First-principles data

formula; space group; case; method; remark; result
Pt2AgZn; P4/mmm; -; PBEsol; -; "N(E) within ~0.2 eV of E_F 0.332 states/eV per atom; mean Fermi velocity ⟨v_F⟩ 9.274 10⁵ m/s"
rhombohedral Sc4BN5; R-3m; -; PBE; -; N(E) within ~0.2 eV of E_F 0.013 states/eV per atom
tetragonal VWO5; I4mm; -; r²SCAN; -; N(E) within ~0.2 eV of E_F 0.322 states/eV per atom
tetragonal In2NAs; P-4m2; -; LDA; doubtful; N(E) within ~0.2 eV of E_F 0.151 states/eV per atom
AlCo; P4/nmm; -; PBEsol; -; "N(E) within ~0.2 eV of E_F 0.850 states/eV per atom; mean Fermi velocity ⟨v_F⟩ 2.668 10⁵ m/s; electron spin polarization in an energy window around E_F -37.48 %; maximum local spin moment 1.050 Bohr magnetons"
tetragonal CuBiTe2; P-4m2; -; r2SCAN+D3(BJ); -; N(E) within ~0.2 eV of E_F 0.072 states/eV per atom
trigonal MgGe2TiTe5; P3m1; under +2.25% shear between [1-100] and [0001]; LDA; -; "N(E) within ~0.2 eV of E_F 0.434 states/eV per atom; maximum local spin moment 0.008 Bohr magnetons; E(ε) − E(0) 0.472 meV atom⁻¹; shear stress τ 0.232 GPa"
TaNbFe4In2; R-3m; +2.4% biaxial strain in the (0001) plane, other dimensions held; PBE+SOC; doubtful; N(E) within ~0.2 eV of E_F 0.231 states/eV per atom
tetragonal CoPd3Ni2Si3; I-4m2; at a pressure of 3 GPa; PBEsol; -; N(E) within ~0.2 eV of E_F 0.650 states/eV per atom
hexagonal WTiP2Cl2; P-6m2; -; r²SCAN; -; N(E) within ~0.2 eV of E_F 0.701 states/eV per atom
rhombohedral IrNiSi4; R-3m; at a pressure of 2 GPa; PBE; -; N(E) within ~0.2 eV of E_F 0.231 states/eV per atom
orthorhombic Bi2TiScO6; Amm2; lattice parameters set to Bi2TiAlO6 values; PBEsol; -; N(E) within ~0.2 eV of E_F 0.297 states/eV per atom
hexagonal PtVSi; P6_3/mmc; -; rSCAN; -; "N(E) within ~0.2 eV of E_F 0.594 states/eV per atom; electron spin polarization in an energy window around E_F 40.59 %; maximum local spin moment 2.044 Bohr magnetons"
tetragonal LaPtAl3; I4mm; -; rev-vdW-DF2; -; N(E) within ~0.2 eV of E_F 0.502 states/eV per atom
trigonal Al3N2P; P3m1; -; LAK; -; N(E) within ~0.2 eV of E_F 0.020 states/eV per atom
CaGe2; I4/mmm; -; LDA; -; "N(E) within ~0.2 eV of E_F 0.435 states/eV per atom; mean Fermi velocity ⟨v_F⟩ 8.741 10⁵ m/s"
RuPt; P4/mmm; +1.6% biaxial strain in the (001) plane, other dimensions held; PBEsol; -; "N(E) within ~0.2 eV of E_F 1.418 states/eV per atom; mean Fermi velocity ⟨v_F⟩ 4.583 10⁵ m/s; E(ε) − E(0) 15.28 meV atom⁻¹; average in-plane stress (tensile positive) 10.40 GPa"
tetragonal RhRuAl2; P4/mmm; -; WC; -; "N(E) within ~0.2 eV of E_F 0.411 states/eV per atom; mean Fermi velocity ⟨v_F⟩ 5.713 10⁵ m/s"
orthorhombic ScTi3C4; Cmmm; -; AM05+U; -; N(E) within ~0.2 eV of E_F 0.265 states/eV per atom
tetragonal CaMnFeP2; I-4m2; +2% (001) biaxial strain, out-of-plane dimension fixed; PBEsol; -; "N(E) within ~0.2 eV of E_F 0.805 states/eV per atom; E(ε) − E(0) 11.40 meV atom⁻¹; average in-plane stress (tensile positive) 6.335 GPa"
tetragonal MgIn; P4/mmm; +2% (110) biaxial strain, out-of-plane dimension fixed; revTPSS; -; "N(E) within ~0.2 eV of E_F 0.408 states/eV per atom; mean Fermi velocity ⟨v_F⟩ 12.69 10⁵ m/s; E(ε) − E(0) 5.047 meV atom⁻¹; average in-plane stress (tensile positive) 2.049 GPa"
orthorhombic HfVSiGe; Pmm2; lattice parameters set to TiVSiGe values; PBEsol; -; N(E) within ~0.2 eV of E_F 0.595 states/eV per atom
tetragonal TiWRu2; P4/mmm; -; r²SCAN; -; "N(E) within ~0.2 eV of E_F 0.651 states/eV per atom; mean Fermi velocity ⟨v_F⟩ 4.764 10⁵ m/s"
AgPd; P3m1; -2.4% biaxial strain in the (11-20) plane; AM05; doubtful; N(E) within ~0.2 eV of E_F 0.688 states/eV per atom